When BaIrBr6 in R-3m, rhombohedral is calculated with DFT (PBEsol), the enthalpy of formation is -1.09 eV atom⁻¹.
When LuRhH$_6$ in #166 (lattice fixed to that of LaRhH$_6$) is calculated with hybrid DFT (HSE06) (remark: without LO-TO splitting), the highest Γ-point phonon frequency is 2018 cm^-1.
We ran PET-OMat-S (machine-learned potential) on CoN in F-43m and found that its mean atomic volume is 9.6 Å³/atom.
When CuIn$_2$PS$_2$ in #119 is calculated with DFT (PBEsol), the C44 is 36.44 GPa, the Poisson's ratio from the Hill-averaged bulk and shear moduli is 0.331, the isotropic aggregate V$_P$ is 4.745 km s⁻¹, the shear sound speed (polycrystalline) is 2.387 km s⁻¹ and the θ$_D$ from the mean sound velocity is 283.2 K.
When W3RuN4 in P-3m1 is calculated with PET-MAD-S 1.6 (machine-learned potential) (remark: doubtful: the cell is unstable against strain in DFT), the C11 is 484.5 GPa, the C12 is 203.6 GPa, the C13 is 188.4 GPa, the C33 is 416.3 GPa and the C44 is -93.26 GPa.
We ran DFT (PBEsol) on Sc2TaPt3 in Immm and found that its enthalpy of formation is -0.96 eV atom⁻¹.
When NbWS$_2$Te$_2$ in #187 is calculated with r2SCAN+rVV10, the mass per unit volume is 7.382 g/cm3, the mean nearest-neighbour (NN) spacing is 2.605 Å, the lattice parameter a is 3.427 Å, the unit-cell parameter c is 13.18 Å and the mean distance between the niobium site and the 6 closest atoms is 2.499 Å.
We ran PET-MAD-S 1.6+D3(BJ) (machine-learned potential) on In4SbPBi2 in I-4 and found that its mean atomic volume is 33.3 Å³/atom.
When Ca3GaO in Pm-3m is calculated with TM, the average DOS within approximately ±0.2 eV of the Fermi level is 0.694 states/eV per atom.
We ran hybrid DFT (HSE06) on Cr$_2$Sn in #139 and found that its C13 is 127.8 GPa, its C33 is 320.4 GPa, its C44 is 101.2 GPa, its Poisson's ratio from the Hill-averaged bulk and shear moduli is 0.269, its isotropic aggregate V$_P$ is 6.187 km s⁻¹ and its shear sound speed (polycrystalline) is 3.476 km s⁻¹.
When AgB in #164 is calculated with TM, the enthalpy of formation is 0.45 eV atom⁻¹.
When La$_7$In in #225 (ε_[110] = +4.5%, uniaxial) is calculated with AM05, the calculated bandgap energy is 0.00 eV.
We ran DFT (r2SCAN) on Ag3In2GaO6 in C2/m and found that its incompressibility is 136 GPa.
We ran DFT (PBEsol) on Al6AsSb5 in P3m1 (on the lattice of Ga6AsSb5) and found that its mean nearest-neighbour (NN) spacing is 2.595 Å and its mean distance between the aluminum site and the 4 closest atoms is 2.617 Å.
When HfSn2S5Se in Cm (-1.5% uniaxial strain along [001]) is calculated with PET-MAD-S 1.6+D3(BJ) (machine-learned potential), the elastic strain energy is 0.575 meV atom⁻¹ and the axial stress under uniaxial loading (tensile positive) is -0.550 GPa.
When Sn3Si7 in I-4m2 is calculated with MACE-MPA-0 (machine-learned potential), the incompressibility is 73 GPa.
When SrHe$_2$TiF$_6$ in #225 (lattice fixed to that of CaHe$_2$TiF$_6$) is calculated with HLE16, the average high-frequency dielectric constant is 1.998, the orientationally averaged refractive index in the long-wavelength limit is 1.413 and the optical anisotropy Δn (n$_e$ − n$_o$) is 0.000.
When Au$_2$Cu$_2$SnSb in #107 is calculated with DFT (r2SCAN), the average DOS within approximately ±0.2 eV of the Fermi level is 0.291 states/eV per atom.
We ran DFT (r2SCAN) on Sn$_2$GeSi in #115 (ε$_{biax}$ = -0.5% in the (001) plane) and found that its elastic strain energy is 0.515 meV atom⁻¹ and its half-trace of the in-plane stress tensor (compression negative) is -0.523 GPa.
We ran HSE06+BSE on zinc-blende GaN in #216 and found that its n$_{BSE}$(589 nm) is 2.551. When it is measured, the refractive index is 2.3 (zincblende, at 1550 nm).
We ran PET-OMAD-S (machine-learned potential) on La2O3 in R-3c and found that its isotropic shear modulus μ (Hill approximation) is 25.02 GPa, its modulus of elasticity (Hill average) is 66.98 GPa, its ΔE relative to P-3m1 is 4.94 meV atom⁻¹, its Poisson's ratio from the Hill-averaged bulk and shear moduli is 0.339, its isotropic aggregate V$_P$ is 4.127 km s⁻¹ and its shear sound speed (polycrystalline) is 2.039 km s⁻¹.
When Ba4SeSH4 in Cmmm is calculated with MS2 (remark: doubtful: it includes the strain energy of another functional's geometry), the enthalpy of formation is -1.22 eV atom⁻¹.
We ran DFT (r2SCAN) on InBP$_2$ in #160 (ε_[1-100] = +1.2%, uniaxial) and found that its elastic strain energy is 0.853 meV atom⁻¹ and its axial stress under uniaxial loading (tensile positive) is 1.232 GPa.
When Mg$_2$PdNi in #123 is calculated with AM05, the average DOS within approximately ±0.2 eV of the Fermi level is 0.364 states/eV per atom.
We ran optB88-vdW on CsY2TlSe4 in P-6m2 (+1% uniaxial strain along [0001]) and found that its mean atomic volume is 30.8 Å³/atom.
When Rb$_2$KIrF$_6$ in #225 is calculated with hybrid DFT (HSE06), the calculated minimum direct energy gap is 4.716 eV.
When SrMgCu$_2$Cd$_2$ in #164 is calculated with DFT (r2SCAN), the mean atomic volume is 22.0 Å³/atom.
When Cu3VS3Se in R3m (-0.75% uniaxial strain along [11-20]) is calculated with B3LYP, the mean atomic volume is 22.1 Å³/atom.
We ran LAK on Ti$_2$Nb$_4$N$_3$ in #8 (remark: doubtful: it includes the strain energy of another functional's geometry) and found that its enthalpy of formation is -1.15 eV atom⁻¹.
When ReAlSi in I4mm is calculated with DFT (PBEsol), the minimum optical phonon frequency ω$_{min}$ at the Γ point (imaginary modes negative) is 260.5 cm^-1, the κ$_l$,avg (300 K) is 22.48 W/m·K, the phonon thermal conductivity perpendicular to the c-axis at 300 K is 23.13 W/m·K, the κ$_L$,c(300 K) is 21.19 W/m·K and the Tr(κ$_L$)/3 at 300 K with zero isotopic mass variance is 22.75 W/m·K.
We ran DFT (PBEsol) on CaB2SiO6 in R-3 and found that its mean atomic volume is 9.4 Å³/atom.
When Ni$_2$CuSn in #139 (ε$_{biax}$ = -1% in the (001) plane) is calculated with PET-MAD-S 1.6 (machine-learned potential) (remark: without LO-TO splitting), the highest Γ-point phonon frequency is 243 cm^-1.